Crystal	Symmetry	Theory	Computed smallest valence-to-conduction band gap at the same k-point [eV]
CuHg2InTe4	Cm	HSE06 hybrid DFT	0.426